Calculated properties

hydroxylated (001) surface of monoclinic ZrO2 with 7.5 bridging OH groups per nm², band of the bend of OH bonded to two Zr (the 3rd highest in wavenumber of 4 such; 3 modes per cell) at the reacting site before the step O-H* + SiMe3(NMe2) → O-SiMe3* + HNMe2, cell area 1.1 nm²; rev-vdW-DF2 (remark: not checked against measurements; less sure, as it couples to atoms that were held); infrared intensity (per cell, field normal to the surface) 62 km/mol
pristine Ta(110), ordered monolayer of the thiol C12H23F3S (R-SH → RS* + ½ H2, R = 12,12,12-trifluorododecyl), 3.72 × 10¹⁴ molecules/cm², 2 per cell; optB88-vdW on rev-vdW-DF2 geometries (remark: not checked against measurements; noisy by about 0.05 eV); work function of the uncoated surface 4.99 eV